DFT results

[DFT-r2SCAN] an O vacancy with added H near the interface of SiO2 on Si(001) (model 2), 0.8 Å into the Si from interface 1 (remark: one site in one model; not checked against measurements): energy gained on binding H from an interstitial site 7.0 Å deep in the Si (positive if bound), with EF at the Si valence-band maximum = 0.70 eV